Calculated properties

When ordered W₀.₇₅Mo₀.₂₅Ge₀.₇₅Si₁.₂₅ (P4mm, No. 99) ((001) plane strained biaxially by +2.4%) is calculated with r2SCAN, the density of states N(E) averaged over approximately EF ± 0.4 eV is 0.118 states/eV per atom. We ran rev-vdW-DF2 on WBiBr (P6̄m2, No. 187) and found that its density of states N(E) averaged over approximately EF ± 0.2 eV is 0.825 states/eV per atom.